formula & space group & functional & energy of formation [eV per atom] \\
\hline
Cd2Mn2SeTe3 & Cm & SevenNet-0+D3(BJ) (machine-learned potential) & -0.27 \\